First-principles data

Task: estimate the DFT (PBEsol) result for tin antimonide (space group #187) (in the unit cell of PbSb).
Answer: mean distance to the nearest neighbour 3.344 Å and mean distance from the Sn site to its 12 nearest neighbours 3.415 Å

Q: What does DFT (PBE) give for α-NaS (space group P-62m)?
A: The density is 1.999 g/cm³, the mean distance to the nearest neighbour is 2.523 Å, the lattice constant a is 7.671 Å, the lattice constant c is 5.383 Å and the shortest distance from Na to another atom is 2.860 Å.
In experiments on it, the density is 2.01 g/cm³ (α, Na2O2 type) and a = 7.629, c = 5.394 Å (α, Na2O2 type, X-ray diffraction).